| Crystal | Case | Method | Remark | EB(Ga 2p3/2) − EB(substrate Ga 2p3/2) [eV] |
|---|---|---|---|---|
| bare amorphous InGaZnO4 substrate | surface Ga atom (bonded to 4 O, and to S of the adsorbate; 1.7 Å below the adsorbate-free surface's top heavy atom) beside intact adsorbed EtSH, at a coverage of 0.86/nm² | PBEsol ΔSCF on r2SCAN+rVV10 geometries | its lab check passed, but had no case like this; one small patch, and a learned potential made the glass; at best metastable, as a reacted form is lower | -0.18 |